K3LuGe2O7 in P63/mmc by DFT-r2SCAN → average net Bader charge per K atom 0.86 e, average net Bader charge per Lu atom 2.26 e, average net Bader charge per Ge atom 2.46 e, average net Bader charge per O atom -1.39 e
monoclinic ZnZr$_2$F$_{11}$ in C2/c by DFT-r2SCAN → average net Bader charge per Zn atom 1.57 e, average net Bader charge per Zr atom 2.91 e, average net Bader charge per F atom -0.67 e
PrBS3 in Pna21 by DFT-r2SCAN → average net Bader charge per Pr atom 2.02 e, average net Bader charge per B atom 1.77 e, average net Bader charge per S atom -1.26 e
monoclinic Ta$_2$V$_4$Co$_3$C$_3$ in C2/c by DFT-r2SCAN → average net Bader charge per Ta atom 1.39 e, average net Bader charge per V atom 1.21 e, average net Bader charge per Co atom -0.74 e, average net Bader charge per C atom -1.80 e
K3ErSc2S6 in C2/m by DFT-r2SCAN → average net Bader charge per K atom 0.80 e, average net Bader charge per Er atom 1.97 e, average net Bader charge per Sc atom 1.90 e, average net Bader charge per S atom -1.36 e
hexagonal Ti$_4$GaGeN$_2$ in P-6m2 by DFT-r2SCAN → average net Bader charge per Ti atom 1.47 e, average net Bader charge per Ga atom -1.00 e, average net Bader charge per Ge atom -1.09 e, average net Bader charge per N atom -1.90 e
rhombohedral Y$_2$Co$_3$Si in R-3m by DFT-r2SCAN → average net Bader charge per Y atom 1.48 e, average net Bader charge per Co atom -0.71 e, average net Bader charge per Si atom -0.82 e
monoclinic PbAl$_2$Si$_2$O$_8$ in C2/c by DFT-r2SCAN → average net Bader charge per Pb atom 1.53 e, average net Bader charge per Al atom 2.58 e, average net Bader charge per Si atom 3.33 e, average net Bader charge per O atom -1.67 e
hexagonal Fr$_3$OI in P6$_3$/mmc by r2SCAN+rVV10 → average net Bader charge per Fr atom 0.76 e, average net Bader charge per O atom -1.45 e, average net Bader charge per I atom -0.83 e
triclinic LiFeMo$_2$O$_8$ in P-1 by r2SCAN+U → average net Bader charge per Li atom 0.92 e, average net Bader charge per Fe atom 2.02 e, average net Bader charge per Mo atom 2.80 e, average net Bader charge per O atom -1.07 e
monoclinic YCuSnSe$_3$ in P2$_1$/m by DFT-r2SCAN → average net Bader charge per Y atom 1.93 e, average net Bader charge per Cu atom 0.31 e, average net Bader charge per Sn atom 1.04 e, average net Bader charge per Se atom -1.10 e
tetragonal VNi$_{15}$Ge$_4$ in P4/mmm by DFT-r2SCAN → average net Bader charge per V atom 1.17 e, average net Bader charge per Ni atom -0.13 e, average net Bader charge per Ge atom 0.20 e